crystal  space group  theory  energy of formation [eV per atom]
BiIrSe  R3, no. 146  r2SCAN+rVV10  -0.32
FeRu2Si2  C2/m, no. 12  DFT-PBE  -0.48